Computed values

r2SCAN meta-GGA predicts that CuHfKSe3 in Pnma, No. 62 has a total magnetic moment per atom of 0.00 μB per atom. HSE06 hybrid DFT gives Al2S4Sr in I422, No. 97 a calculated smallest direct gap of 5.02 eV. r2SCAN+rVV10 predicts that half-Heusler BiNiPr has a volume of 24.0 A^3/atom. r2SCAN meta-GGA predicts that O4Tl2W in Pnma, No. 62 has a volume of 20.4 A^3/atom. When Li3N (P6/mmm) is measured, the formation enthalpy is -165 kJ/mol (298 K). HSE06 hybrid DFT gives Li3N in Pm-3n a ΔH_f of -0.19 eV per atom. r2SCAN meta-GGA predicts that GeSi3Ti2(10-1) in C2, No. 5 has a WF of 4.28 eV. r2SCAN meta-GGA predicts that Mg2CoGa2 in I4/mmm has a mass per unit volume of 5.02 g/cm³, a signed distance to the hull of all other phases (positive above) of 130 meV per atom, a cohesive energy of the solid of 2.83 eV per atom and a density of states at the Fermi level of 0.38 per eV per atom. r2SCANh gives NaLiSr8Si2S8 in C2 a total magnetic moment per atom of 0.00 μB per atom. HSEsol predicts that La2BiInO7 in P4122 has a ΔH_f of -2.39 eV per atom. r2SCAN meta-GGA predicts that AgIn15O56Sn16 in R-3, No. 148 has a total magnetic moment per atom of 0.00 μB per atom. r2SCAN+U gives HfLi2MnO4 in P41, No. 76 a volume of 10.5 A^3/atom. HSE06 hybrid DFT gives CuFeMo2O8 in C2/c a calculated energy gap of 1.53 eV. r2SCAN+rVV10 predicts that CsIn4Sb5 in Pm has a ΔH_f of -0.27 eV per atom. r2SCAN meta-GGA gives Ba12TiO8(O2)6 in P-4 a mass per unit volume of 5.21 g/cm³, a signed distance to the hull of all other phases (positive above) of 154 meV per atom and a cohesive energy of the solid of 4.96 eV per atom. r2SCAN meta-GGA predicts that K2TaMo5Te6 in Pm has a volume of 27.8 A^3/atom. r2SCAN+rVV10, without spin-orbit coupling, at 300 K gives AgLa3Se7Si in P63, No. 173 a m*_DOS,e of 1.56 m_0 and a hole density-of-states effective mass of 2.22 m_0.